DFT results

Crystal	Case	Theory	Remark	Result
gaseous Co(EtCp)	name: (ethylcyclopentadienyl)cobalt	ωB97X-D3(BJ)	-	shortest central atom–ligand distance d(Co–C) 2.116 Å; longest Co–C distance from the central atom to a ligand 2.121 Å
Al(C2H5)3 + CH3OH → Al(C2H5)2(CH3O) + C2H6 TS (protolysis, gas phase)	singlet pathway	ωB97X-D3(BJ)	-	magnitude of the imaginary wavenumber 1218 cm-1; length of the additional Al-H bond between the two reactants 1.80 Å; MBO(Al–H) for the additional bond between reactants 1 and 2 0.13; Hirshfeld charge of the first reactant fragment -0.03 e
am-Ga2O3	O atom (bonded to 3 Ga; 3.08 Å from the defect) at interstitial H (charge +1; as a hydroxyl; nearest metals Ga at 2.4 Å, Ga at 2.4 Å, Ga at 2.7 Å, Ga at 2.7 Å and Ga at 2.7 Å)	r2SCAN	not checked against measurements; a learned potential made the glass; without the cell's charged background, about 0.2 eV higher per unit of positive charge; with the core hole its sign may differ	initial-state chemical shift of the O 1s binding energy from its mean in the defect-free film 0.07 eV; defect-induced initial-state shift in the O 1s binding energy of the same atom 0.54 eV
amorphous HfO2 with a surface fluorine density of 6.7 nm⁻²	C atom (bonded to H, N and C; one of 2 alike) of intact adsorbed pyridine, surface coverage 0.84 nm⁻²	PBEsol ΔSCF on r2SCAN+rVV10 geometries	not checked against measurements; one small patch, and a learned potential made the glass; the surface is metastable, as it has a lower form	core-level C 1s binding-energy shift (relative to C bonded to H, N and C in gaseous pyridine) 0.17 eV
gas-phase reaction BiBr3 → BiBr2 + Br	-	ωB97M-V//PBE0-D3(BJ)	not checked against measurements	bond dissociation enthalpy at 298 K 230.9 kJ mol⁻¹; Gibbs free energy of reaction at 298 K and 1 bar 190 kJ mol⁻¹; Gibbs free energy of reaction at 500 K and 1 bar 160 kJ mol⁻¹; Gibbs free energy of reaction at 700 K and 1 bar 131 kJ mol⁻¹
a 2-atom W cluster on α-cristobalite SiO2(101) with 4.9 NH2 per nm²	unreacted with the surface	PBEsol	the same calculation in r2SCAN+rVV10 missed its lab check; rests on an intact structure that is metastable against reacting with the surface; the surface is metastable, as it has a lower form; the flat form isn't level	energy of the heaped or upright form less the flat-lying form 0.06 eV
process TiH3Cl(g) + e⁻ → TiH2Cl(g) + H⁺(g) + 2e⁻	-	ωB97M-V//ωB97X-D3(BJ)	not checked against measurements	thermodynamic energy threshold E_thr at 0 K 15.66 eV
the (41-51) twin boundary in WC-type WC	-	r2SCAN	-	largest interstitial site radius, taken to the nearest atomic centre rather than the atom's surface 2.18 Å